Calculated properties

## CuSnO2 in P4mm, +3% biaxial strain in the (001) plane, other dimensions held
rev-vdW-DF2 results
mean distance to the closest neighbouring atom: 2.072 Å
smallest first-neighbour distance of copper: 2.003 Å
maximum first-shell Cu–neighbour separation r_max: 2.003 Å

## Ga2AlSb3 in P3m1, #156, (10-10) in-plane biaxial strain of -1%
PBEsol results
volume per atom: 28 A^3/atom

## Hf3MoSi4 in Pm, #6
PBEsol results
near-Fermi-level density of states (DOS, window half-width ≈ 0.2 eV): 0.533 states/eV per atom
near-EF spin polarization: 9.41 %
largest local spin magnetic moment μ_spin: 0.316 μ_B

## Ba3Zr2SnO9 in Cmmm, #65
rigid-ion Morse (force field) results
B0: 171 GPa